First-principles data

SiO2 (I4/mmm, no. 139), at 12 GPa / PBE+D3 / hole conductivity effective mass (directional harmonic mean): 1.655 m_e
Mo2SSe3 (P-6m2, no. 187) / SCAN / hole conductivity effective mass (directional harmonic mean): 1.067 m_e
MgHg3Ge2Se8 (C2, no. 5), +0.8% biaxial strain in the (001) plane / DFT (PBE) / hole conductivity effective mass (directional harmonic mean): 0.241 m_e / strain energy per atom: 0.594 meV atom⁻¹ / average in-plane normal stress (+ tensile, − compressive): 0.479 GPa
GeSi2N4 (Pm, no. 6), -3.6% biaxial strain in the (100) plane / GFN1-xTB (tight binding) (remark: doubtful) / hole conductivity effective mass (directional harmonic mean): 2.401 m_e